Simulation summary

DFT (PBEsol) predicts that a nanosheet of SnNBr has an E_vac − E_CBM of 4.70 eV.
DFT (r2SCAN) predicts that TiCoAl2 [No. 156] has an average DOS within approximately ±0.2 eV of the Fermi level of 0.634 states/eV per atom, a DOS spin polarization near EF of -12.08 % and a max. atomic spin moment ms of 0.866 Bohr magnetons.
DFT (PBE) gives Sr2TlAsI2 [P-6m2] a B0 of 23 GPa.
DFT (PBEsol) gives In2Au2O3S3 [No. 5] ((100)-plane biaxial strain: +2%, cell clamped out of plane) a calculated band-gap energy of 0.27 eV.